First-principles data

## reaction H3PO4 + Sn(OH)3(NHSn(OH)3) → Sn(OH)3(OP(O)(OH)2) + Sn(OH)3(NH2) in aqueous solution, undissociated molecules at 1 mol/L in pure water, no explicit solvent
ωB97M-V/SMD//B3LYP-D4 results
remark: checked against only a few measurements
ΔG of reaction (25 °C): -22.6 kJ/mol
Δ_rE (electronic): -21.4 kJ/mol